monoclinic zirconium bismuth phosphide (Zr4Bi5P3) (Pm, No. 6) / PET-OMat-S (machine-learned potential) / softest optical mode frequency at q = 0 (negative if unstable) 24.24 cm⁻¹